{"formula": "clean CoSi2(111) surface with Si-Co-Si trilayer termination", "case": "reaction MoCl5 → MoCl4* + Cl* at a full inhibitor layer of (dimethylamino)trimethylsilane (bound by SiMe3(NMe2) → SiC5H14N* + H*; 2.7 per nm²), less one molecule per cell,, 1.10 nm² cell, gas at 10 Pa", "xc": "transition-state theory on rev-vdW-DF2//r²SCAN+rVV10", "remark": "not checked against measurements; from a constrained structure, not a true saddle; the adsorbed precursor is ionized, so this holds only at about one per cell; with estimated vibrations", "log10 of the forward turnover frequency in s⁻¹ at 400 °C, neglecting the reverse reaction": 4.1}
{"formula": "amorphous SiO2 surface with an OH density of 4.1 nm⁻²", "case": "reaction O-H* + Mo(MeCp)(CO)2(NO) → O-Mo(CO)2(NO)* + MeCpH (Mo(MeCp)(CO)2(NO) = dicarbonyl(methylcyclopentadienyl)(nitrosyl)molybdenum) at a full inhibitor layer of (dimethylamino)trimethylsilane (bound by SiMe3(NMe2) + H* → SiC3H9* + C2H7N; 2.8 per nm²), 1.45 nm² cell", "xc": "ωB97M-V//r²SCAN+rVV10", "remark": "not checked against measurements; one patch of a glass that a learned potential made; the slab has a lower form", "ΔE_rxn (separated reactants → adsorbed products) [eV]": 1.18, "E(separated products) − E(separated reactants) [eV]": 1.10}
{"formula": "amorphous HfO2 slab with a coverage of 6.7 OH nm⁻², holding the O-Ru(PhEt)(Et-chd·H)* complex from addition of Ru(PhEt)(Et-chd) to O-H*", "case": "H2 adsorbed, 1.19 nm² cell", "xc": "r²SCAN+rVV10", "remark": "one patch of a glass that a learned potential made; the precursor's own reaction is doubtful", "μ_cell(after adsorption) − μ_cell(before adsorption), positive for the positive end outward [e Å]": -0.03, "ZPE correction to the adsorption energy [eV]": 0.07, "harmonic adsorption entropy at 250 °C and 1 bar [J/(mol K)]": -83}
{"formula": "bare Ru(0001)", "case": "reaction SiH2(NEt2)2 → SiH(NEt2)2* + H* (SiH2(NEt2)2 = bis(diethylamino)silane) at a full inhibitor layer of butanethiol (bound by BuSH → C4H9S* + ½ H2; 5.7 per nm²), 1.57 nm² cell, gas at 10 Pa", "xc": "transition-state theory on optB88-vdW//r²SCAN+rVV10", "remark": "not checked against measurements; a surface atom is drawn up, over an unknown barrier; from a constrained structure, not a true saddle; the inhibitors move aside, over an unknown barrier; with estimated vibrations", "log10 of the rate constant from the adsorbed state in s⁻¹ at 250 °C": -44.1}
{"formula": "clean TiN(100)", "case": "RuO4 adsorbed on a full inhibitor layer of 1-hexyne (bound by BuCCH → C6H9* + ½ H2; 5.6 per nm²), less one molecule per cell,, 1.78 nm² cell, gas at 10 Pa", "xc": "transition-state theory on r²SCAN+rVV10", "remark": "not checked against measurements; its electronic state is in doubt; the adsorbed precursor is ionized, so this holds only at about one per cell; with estimated vibrations", "lg θ_eq for molecular adsorption at 250 °C, with no reactions considered": -2.4}
{"formula": "bare Cu(110)", "case": "reaction C5H14NSi* → CH2* + C4H12NSi* at a full inhibitor layer of (dimethylamino)trimethylsilane (bound by SiMe3(NMe2) → SiC5H14N* + ½ H2; 1.9 per nm²), 1.08 nm² cell", "xc": "optB88-vdW//r²SCAN+rVV10", "remark": "r2SCAN+rVV10 missed its lab check on layers' densities and losses; the products may lie far above their lowest places", "ΔE_rxn to the adsorbed products [eV]": 1.27}
{"formula": "clean W(110) surface", "case": "reaction C4H10N* + H2 → BuNH2 + H* at a full inhibitor layer of butylamine (bound by BuNH2 → C4H10N* + ½ H2; 6.1 per nm²), 1.48 nm² cell, gas at 10 Pa", "xc": "transition-state theory on rev-vdW-DF2//r²SCAN+rVV10", "remark": "r2SCAN+rVV10 missed its lab check on layers' densities and losses; a higher saddle may lie on the way; the loss may only thin the layer", "lg(r_net / s⁻¹) per site, competing pathways excluded, T = 150 °C": -8.4, "lg(r_net / s⁻¹) per site, competing pathways excluded, T = 250 °C": -4.2, "lg(r_net / s⁻¹) per site, competing pathways excluded, T = 350 °C": -1.7, "lg(r_net / s⁻¹) per site, competing pathways excluded, T = 450 °C": -0.9}
{"formula": "non-crystalline RuO2 skin on Ru(0001) carrying 3.8 OH groups per nm² (native oxide of ruthenium, modelled)", "case": "MoCl5 adsorbed on a full inhibitor layer of 3-hexyne (bound by hexyne → C6H10*; 0.6 per nm²), 1.57 nm² cell", "xc": "transition-state theory on rev-vdW-DF2//r²SCAN+rVV10", "remark": "not checked against measurements; its electronic state is in doubt; one patch of a glass that a learned potential made; with estimated vibrations", "Arrhenius desorption activation energy of the intact molecule at 400 °C [eV]": 1.54, "decadic logarithm of the molecular desorption rate constant in s⁻¹ at 250 °C": 4.1, "decadic logarithm of the molecular desorption rate constant in s⁻¹ at 400 °C": 7.5, "decadic logarithm of the molecular desorption rate constant in s⁻¹ at 550 °C": 9.6}
{"formula": "clean Pt(111) surface", "case": "reaction Ru(acac)2(CO)2 → Ru(acac)(CO)2* + acac* (Ru(acac)2(CO)2 = bis(acetylacetonato)dicarbonylruthenium), 1.67 nm² cell", "xc": "rev-vdW-DF2//r²SCAN+rVV10", "remark": "r2SCAN+rVV10 missed its lab check on barriers; a higher saddle may lie on the way; its electronic state is in doubt; the adsorbed molecule has a nearly broken bond; the saddle may be that of another motion", "activation barrier from the adsorbed state [eV]": 0.99}
{"formula": "O-MoOF3*-bearing amorphous Al2O3 surface with 7.2 OH per nm², made by O-H* + MoOF4 → O-MoOF3* + HF", "case": "reaction MoOF3* + H2 → MoHF3(OH)*, 1.11 nm² cell", "xc": "r²SCAN+rVV10", "remark": "not checked against measurements; one patch of a glass that a learned potential made; the slab has a lower form", "ΔE_rxn (separated reactants → adsorbed products) [eV]": 0.90}
{"formula": "(2×1) oxygen-covered Mo(110) surface (½ ML in threefold sites)", "case": "reaction Ru(EtCp)2 → C14H17Ru* + H* (by C-H scission, on the surface's metal atoms; Ru(EtCp)2 = bis(ethylcyclopentadienyl)ruthenium) at a full inhibitor layer of (dimethylamino)trimethylsilane (bound by SiMe3(NMe2) → SiC3H9* + C2H6N*; 1.1 per nm²), 1.82 nm² cell", "xc": "rev-vdW-DF2//r²SCAN+rVV10", "remark": "not checked against measurements; an unconfirmed saddle; the inhibitors move aside, over an unknown barrier", "E_TS − E(separated reactants) [eV]": 0.60, "activation barrier from the adsorbed state [eV]": 1.39, "shift of the transition-state energy by the inhibitor, inhibited less uninhibited surface, each at its best site [eV]": 0.83}